compound & symmetry & system & functional & result & experiment \\
\hline
chalcopyrite cadmium germanium arsenide & I$\bar{4}$2d & Al replacing Ge, 1 in 10 & HSE & computed largest gap near E$_F$ 0.600 eV; computed E$_{gap}$ (HOMO-LUMO) 0.000 eV & undoped CdGeAs2 (I-42d): band gap 0.53 eV (0 K) \\
Cu$_3$Na$_2$P$_2$Rb & R$\bar{3}$m & neutral Na vacancy, 32-atom cell & HSE & computed largest gap near E$_F$ 1.334 eV; computed E$_{gap}$ (HOMO-LUMO) 0.000 eV & - \\
yttrium fluoroselenide & P6$_3$/mmc & Bi replacing Se, 1 in 18 & HSE & computed largest gap near E$_F$ 0.934 eV; M$_{tot}$ per cell 1 μB; highest spin magnetic moment among all atomic sites 0.335 μB & - \\
CaCl$_6$CsMn & C2 & - & HSE & computed largest gap near E$_F$ 2.148 eV; computed E$_{gap}$ (HOMO-LUMO) 2.037 eV; highest spin magnetic moment among all atomic sites 3.853 μB & - \\
strontium fluoroberyllate & P2$_1$/c & Li replacing Be, 1 in 8 & HSEsol & computed largest gap near E$_F$ 6.173 eV; computed E$_{gap}$ (HOMO-LUMO) 2.870 eV; M$_{tot}$ per cell 1 μB; highest spin magnetic moment among all atomic sites 0.545 μB & - \\
ordered Mg$_{0.75}$Zn$_{0.25}$O & P4/nmm & F replacing O (site 1 of 4), 6.25% F & r2SCAN+D3(BJ) & computed largest gap near E$_F$ 2.453 eV; computed E$_{gap}$ (HOMO-LUMO) 0.000 eV & - \\
magnesium orthosilicate & Fd$\bar{3}$m & - & GW (G0W0 from HSE06) & computed largest gap near E$_F$ 8.470 eV; computed E$_{gap}$ (HOMO-LUMO) 8.470 eV & Mg2SiO4 (forsterite, Pnma): band gap 8.8 eV (298 K, approximate value) \\
ordered Cd$_{0.25}$Zn$_{0.75}$S$_{0.75}$Se$_{0.25}$ & Pmm2 & neutral Zn vacancy (site 3 of 3), 32-atom cell & HSE & computed largest gap near E$_F$ 2.311 eV; computed E$_{gap}$ (HOMO-LUMO) 0.000 eV; M$_{tot}$ per cell 2 μB; highest spin magnetic moment among all atomic sites 0.251 μB & - \\